{"compound": "low-density non-crystalline InGaZnO4 (mass density 5.53 g/cm³)", "system": "In atom (neighbours O at 2.09, 2.17, 2.20 and 2.21 Å; nearest metal Zn at 2.85 Å; 1.83 Å from the defect) with the most spin in its sphere at an O vacancy holding one H (charge 0; as H on metal; the missing O was bonded to 3 In and 1 Zn; nearest metals In at 1.8 Å, Zn at 2.2 Å, In at 2.5 Å, In at 2.7 Å and In at 2.8 Å)", "method": "HSE06 on r2SCAN geometries", "remark": "not checked against measurements; a learned potential made the glass; it may ionize in a larger cell; this method's Ga and In couplings were 30 to 70% too small in two measured radicals; the isotropic part lacks core polarization; this form is never the stable one in HSE06", "Fermi contact term for ¹¹⁵In [MHz]": 2750, "¹¹⁵In hyperfine interaction along the principal axis of weakest coupling [MHz]": 2662, "intermediate-magnitude principal value of the ¹¹⁵In hyperfine tensor [MHz]": 2664, "¹¹⁵In hyperfine interaction along the principal axis of strongest coupling [MHz]": 2924}